Simulation summary

r2SCAN+rVV10 gives LiInSi2As4 [I-4] a computed band-gap energy of 1.4 eV. r2SCAN predicts that orthorhombic La(CN2)F [No. 63] has a ρ_calc of 4.95 g/cm^3, a decomposition energy (negative if stable) of -18 meV/atom and a crystal binding energy relative to isolated atoms of 6.30 eV/atom. anisotropic Eliashberg theory in PBEsol predicts that orthorhombic SrSn2 [No. 74] has a superconducting transition temperature from anisotropic Eliashberg theory of 2.8 K. HSE06+D3 gives In(NH3)2HF2 [C2/m] a computed lowest direct bandgap of 6.14 eV, a ρ_calc of 2.84 g/cm^3 and a decomposition energy (negative if stable) of 76 meV/atom.